Computed values

Within vdW-DF-cx, hexagonal SrMgAl4 [P6/mmm] (uniaxially strained by +1% along [11-20]) (remark: doubtful: the k-mesh, or the interpolation on it, may be too coarse) is found to have an atomic volume of 22 Å³/atom.
Within PET-OMAD-S (machine-learned potential), monoclinic Si2S3O [C2] (+2% biaxial strain parallel to (010)) is found to have an atomic volume of 21 Å³/atom.
Within r²SCAN+D3(BJ), monoclinic Hf2TiSnS4Se4 [C2/m] is found to have an atomic volume of 23 Å³/atom.
tetragonal MgZnC4N4S4 [I-4] was studied in LDA (remark: doubtful: it relaxed to a cell whose proportions differ from the given one's by over 8%), where its atomic volume equals 17 Å³/atom.